Li₄RhH₄ in No. 87, (001) surface plane, t_film = 4.1 Å by DFT (PBEsol) -> work function 3.07 eV
Ru₂GaP in No. 4 by PET-MAD-S 1.6 (machine-learned potential) -> volume 13.8 Å³ per atom
silver indium telluride (AgInTe₂) in No. 166, substitutional magnesium on the indium site (Mg_{In}), 1 in every 7 substituted by DFT-LDA -> density of states within about 0.4 eV of the Fermi level 0.499 states/eV per atom
SnHfGe₂ in No. 160, substitutional arsenic on the germanium site (As_{Ge}) (next to 3 Hf and 1 Sn), doped with 12.5% arsenic by DFT (PBEsol) -> density of states within about 0.4 eV of the Fermi level 0.306 states/eV per atom
Cd₂SiGeAs₄ in No. 82 by r2SCAN meta-GGA -> volume 24.6 Å³ per atom
marcasite lithium superoxide in No. 58 by DFT (PBEsol) -> calculated band gap 0.00 eV
magnesium acetylide (MgC₂) in No. 139, (001) surface plane, t_film = 11.3 Å by HSE06@PBE -> calculated smallest direct gap 3.921 eV
RhCo in No. 166 by r2SCAN meta-GGA -> density of states within about 0.2 eV of the Fermi level 1.038 states/eV per atom, mean Fermi velocity 4.169 10⁵ m/s, spin polarisation near the Fermi level -62.86 %, largest spin moment on one atom 2.206 μB
HZO (HfZrO₄) in No. 47 by r²SCAN+rVV10 (remark: doubtful: it includes the strain energy of another functional's geometry) -> energy of formation -3.86 eV per atom
3R-MoSe2 in R3m, P substituting for Se (site 1 of 2), under -0.75% of biaxial strain in the (0001) plane, 1 in 24 by DFT (PBE) (remark: doubtful: it includes the strain energy of another functional's geometry) -> substitution energy 1.38 eV
Ge2CSi7 in Cm by DFT (PBEsol) (remark: doubtful: it includes the strain energy of another functional's geometry) -> energy of mixing from Ge3Si7 and C3Si7 in the Imm2 structure 86.72 meV/atom
jacutingaite (Pt₂HgSe₃), substitutional gallium on the platinum site (Ga_{Pt}) (4-fold site), 1 in every 12 substituted by DFT-LDA -> density of states within about 0.4 eV of the Fermi level 0.200 states/eV per atom
CdZnW₂O₈ in No. 3 by DFT (PBEsol) -> lattice constant a 4.838 Å, lattice constant b 5.843 Å, lattice constant c 5.004 Å, β of the conventional cell 91.02 °
baddeleyite (zirconium dioxide), (010) surface plane, t_film = 7.8 Å by DFT (PBEsol) -> surface energy 2.46 J/m² [expt.: ZrO2 (monoclinic, P21/c): mean surface energy = 2.9 J/m² (surface enthalpy, hydrated surface, averaged over facets, calorimetry on nanoparticles)]
In2AsBi, Se substituting for As in a sheet, 25% Se by r2SCAN meta-GGA -> density of states within about 0.4 eV of the Fermi level 0.197 states/eV per atom
Fe₂CoNi in No. 63 by DFT (PBEsol) -> energy of formation 0.01 eV per atom
zirconium nitride (ZrN) in No. 194 by DFT (PBEsol) -> density of states within about 0.2 eV of the Fermi level 0.366 states/eV per atom, mean Fermi velocity 4.652 10⁵ m/s
BaSrNBr in No. 160, substitutional oxygen on the nitrogen site (O_{N}), 1 in every 7 substituted by DFT (PBE) (remark: doubtful: it includes the strain energy of another functional's geometry) -> substitution energy -3.16 eV
Mo₄SSe₇ in No. 156, neutral selenium antisite on the molybdenum site (Se_{Mo}) (site 1 of 4), 36-atom supercell, referenced to the pure elements by MACE-MPA-0+D3(BJ) (machine-learned potential) -> defect formation energy 4.17 eV
Ba4HfZrPb2O12 in I4/mmm by DFT (PBEsol) -> shear modulus (Hill average) 83.31 GPa, Young's modulus (Hill average) 209.2 GPa, highest zone-centre vibration of the computed cell 755.7 cm⁻¹
Na3LiH4 in Pm-3m by GW (G0W0@PBEsol) -> calculated band gap 5.57 eV
TiTaNbC3 in Imm2 by DFT (PBE) -> volume 11.0 Å³ per atom
LiNbO2 in P63/mmc, (11-20) surface, 4.3 Å film by r2SCAN meta-GGA -> ionization potential 2.92 eV
WMo₃S₈ in No. 25, neutral vacant sulfur site (Va_{S}) (site 1 of 4), 24-atom supercell, referenced to the pure elements by vdW-DF-cx (remark: doubtful: it includes the strain energy of another functional's geometry) -> defect formation energy 3.69 eV
ZrTiSi2 in P21/m, (100) surface, 15.4 Å film by optB86b-vdW -> density of states within about 0.2 eV of the Fermi level 0.529 states/eV per atom
MgCd2ZnS3O in Pm by DFT (PBE) -> density 4.044 g/cm³, mean distance to the nearest neighbour 2.252 Å, lattice constant a 6.452 Å, lattice constant b 3.956 Å, lattice constant c 6.864 Å, β of the conventional cell 90.35 °
Zr₃Ti₃NiAl₂ in No. 38 by DFT-LDA -> density of states within about 0.4 eV of the Fermi level 1.084 states/eV per atom
sodium antimonide (Na₃Sb) in No. 63, neutral antimony self-interstitial (Sbᵢ), 32-atom supercell at -1.2% (112̄0) epitaxial strain by PBE0 -> largest spin moment on one atom 0.128 μB
Ga2Al2PAs3 in R3m, (11-20) surface, 9.8 Å film by DFT-LDA -> ionization potential 5.39 eV
SiGe in P3m1, (11-20) surface, 4.0 Å film, hydrogen-capped by DFT (PBE) -> electron affinity 2.98 eV
PdNi in R-3m by DFT (PBEsol) -> lattice constant a 2.657 Å, lattice constant c 12.51 Å, density 10.75 g/cm³, mean distance to the nearest neighbour 2.589 Å, shortest distance between two atoms 2.589 Å
Li2ZnSi3 in P3m1, (11-20) surface, 6.1 Å film by DFT (PBE) -> surface energy 0.76 J/m²